crystal; functional; remark; result
rhombohedral B13C2(0001) grown on perovskite GdScO3(110); r2SCAN+rVV10; -; "shortest interfacial contact distance 1.42 Å; interfacial dipole 2.51 eV"
tetragonal CuBSe2(101) on a tetragonal Ca4Sb2O(001) substrate; r2SCAN+rVV10 with HSE06 band edges; -; "valence-band edge of CuBSe2 above that of Ca4Sb2O -0.32 eV; conduction-band edge of CuBSe2 above that of Ca4Sb2O 0.66 eV"
LaSc0.25In0.75O3/KTaO3 heterojunction on LaSc0.25In0.75O3(001); a dielectric-dependent hybrid + SOC; -; "valence-band edge of LaSc0.25In0.75O3 above that of KTaO3 -0.097 eV; calculated bandgap of LaSc0.25In0.75O3 5.433 eV; calculated bandgap of KTaO3 3.526 eV"
1L-Mo0.5W0.5Te2/1L-ZrS2; HSE06 with r2SCAN's spin-orbit shift; unreliable, as it has next to no gap; "calculated bandgap of ZrS2 1.981 eV; calculated bandgap of Mo0.5W0.5Te2 1.286 eV"
WSSe on PtSeTe; r2SCAN+rVV10 with HSE06 band edges; -; conduction-band edge of WSSe above that of PtSeTe 0.388 eV
HfNi2Ga on β-Ga2O3(100); r2SCAN with HSE06 band edges; this method failed its lab check; "Schottky barrier to the conduction band -0.06 eV; Schottky barrier to the valence band 4.25 eV"
Zn0.875Cd0.125S0.6875Te0.3125/GaAs heterojunction on GaAs(110); HSE06 + SOC; -; "valence-band edge of Zn0.875Cd0.125S0.6875Te0.3125 above that of GaAs -0.629 eV; calculated bandgap of Zn0.875Cd0.125S0.6875Te0.3125 1.933 eV; calculated bandgap of GaAs 1.304 eV"
delafossite PtCoO2(0001)/trigonal GeO2(10-11) contact; r2SCAN+rVV10 with HSE06 band edges; this method failed a lab check: a barrier's change between two metals on one substrate; "Schottky barrier to the conduction band 0.52 eV; Schottky barrier to the valence band 4.92 eV"